Calculated properties

- Li1 Ni1 Si2 (#63): PBE volume per atom 13.1 Å3/atom
- Ca1 Ge1 Sn3 Te5 (#8): r2SCAN+rVV10 m*_DOS,e 0.43 m_0, m*e along the lightest axis 0.07 m_0, heaviest principal electron mass 1.27 m_0, vertical energy gap from the conduction band edge to the next band up 0.37 eV, hole density-of-states effective mass 0.30 m_0, effective hole mass mh* along the direction of smallest mass 0.05 m_0